polar orthorhombic HfO2 (space group 29) with cation-site Sm at 18.8% and compensating O vacancies on 4.69% of the O sublattice (stress-free, Hf26Sm6O61 SQS supercell, one configuration) was studied in r2SCAN (remark: not checked against measurements; the polar phase is strongly distorted), where its unit-cell edge length a equals 5.256 Å, its b-axis lattice constant equals 5.135 Å and its lattice constant c equals 5.156 Å.